Formula  Space group  System  Functional  Remark  Result
trigonal BeSe$_{2}$TeZn$_{2}$  #156  neutral zinc-on-tellurium antisite defect, 24-atom supercell, referenced to the pure elements  PET-OMat-S (machine-learned potential)  -  formation energy 3.87 eV
rhombohedral ordered Hf$_{0.75}$Ti$_{0.25}$S$_{2}$  #166  nanosheet, layer count 3  r2SCAN+D3(BJ)  -  conduction band minimum below the vacuum level 5.62 eV
tetragonal Au$_{4}$InZn$_{3}$  #123  neutral zinc-on-gold antisite defect, calculated in a cell of 32 atoms  DFT (PBEsol)  -  DOS near E$_{F}$ (about ±0.4 eV) 0.239 states/eV per atom
monoclinic ordered SrS$_{0.8}$Se$_{0.2}$  #12  (100) facet, 6.1 Å thick  r2SCAN meta-GGA  -  conduction band minimum below the vacuum level 2.71 eV
orthorhombic Ca$_{3}$In$_{3}$Mg$_{2}$  #71  -  mBEEF  doubtful: it includes the strain energy of another functional's geometry  formation energy from the elements -0.35 eV atom⁻¹
hexagonal AlPt$_{5}$  #189  -  HSE06 hybrid DFT  -  DOS near E$_{F}$ (about ±0.2 eV) 0.654 states/eV per atom
trigonal Pb$_{2}$SSe$_{2}$Sn  #164  (11$\bar{2}$0) facet, 4.2 Å thick  r2SCAN meta-GGA  -  calculated minimum direct energy gap 1.710 eV
monoclinic Nb$_{2}$PdSe$_{6}$  #12  -  HISS  -  DOS near E$_{F}$ (about ±0.4 eV) 0.126 states/eV per atom
trigonal AlC$_{2}$TaTi$_{2}$  #164  -  HSE06 hybrid DFT  -  DOS near E$_{F}$ (about ±0.4 eV) 0.260 states/eV per atom
orthorhombic O$_{4}$PtSn  #65  (010) facet, 9.9 Å thick  HISS+SOC  -  calculated bandgap 1.19 eV
tetragonal Al$_{3}$Ru$_{2}$  #139  molybdenum incorporated on the ruthenium sublattice, substitution level 1/10  HSE06 hybrid DFT  doubtful: it includes the strain energy of another functional's geometry  substitution energy 2.27 eV
monoclinic HfSe$_{4}$Te  #10  nanosheet, 1-layer-thick film  rVV10  -  conduction band minimum below the vacuum level 4.78 eV